Crystal; Space group; Case; Theory; E_surf [J m⁻²]
Cr4N5Zr; P6_3/mmc; (10-11)-oriented surface; r2SCAN; 2.70
magnesium indium selenide; I-4; (100)-oriented surface; r2SCAN+rVV10; 0.65
Al2As3CdCs; Ama2; (010)-oriented surface; r2SCAN; 0.41
Cs6OSn; R3m; (20-25)-oriented surface; r2SCAN+rVV10; 0.18
FeOs; Pm-3m; (100)-oriented surface; r2SCAN; 3.20
NaCoTiO4; P-1; (021) surface, no spin; r2SCAN; 1.23
MgMo9Zn7Al18Ge; P1; (42-1) surface; r2SCAN; 1.75
PdRaSi; P2_13; (111)-oriented surface; r2SCAN; 0.91